Calculated properties

VMo3S7Se in No. 156 (constrained to the NbMo3S7Se lattice) was studied in DFT (LDA), where its DOS within ~0.4 eV of EF equals 0.205 states/eV per atom, its DOS spin polarization near EF equals -7.48 % and its maximum local spin moment equals 0.487 μB.
Au3CuInBi in No. 156 was studied in DFT-r2SCAN, where its DOS within ~0.2 eV of EF equals 0.370 states/eV per atom.